An O atom (bonded to 2 In and 1 Ga at 1.84 to 2.25 Å) in amorphous InGaZnO4 with a low mass density of 5.24 g cm⁻³ (non-defective cell, melt-quench realization 2) was studied in r2SCAN with semicore states (remark: such values missed their lab check; a learned potential made the glass), where its ¹⁷O C_Q equals 3.98 MHz.